Simulation summary

At the HSE06 level, a Ba_In center in InN shows a distance from the Ba atom to its nearest neighbour, N (charge 0) of 2.48 Å, a displacement of the Ba atom from the lattice site (charge 0) of 0.23 Å, a distance from the Ba atom to its nearest neighbour, N (charge -1) of 2.49 Å and a displacement of the Ba atom from the lattice site (charge -1) of 0.09 Å.